{"compound": "Ba3ZnIn4", "space_group": "Pmmn", "method": "DFT (r2SCAN)", "states at the Fermi level per eV per atom of its element (Ba 5d)": 0.61, "states at the Fermi level per eV per atom of its element (Zn 3d)": 0.007, "states at the Fermi level per eV per atom of its element (In 5s)": 0.018, "states at the Fermi level per eV per atom of its element (In 5p)": 0.36}
{"compound": "SrMgSnP2O8", "space_group": "P-1", "method": "DFT (r2SCAN)", "distance to the next valence band [eV]": 0.25}